Computed values

| Compound | Space group | Case | Method | Electron affinity [eV] |
|---|---|---|---|---|
| Al₃As₂Sb | Imm2 | (010) surface plane, film thickness 18.6 Å | revTPSS | 4.39 |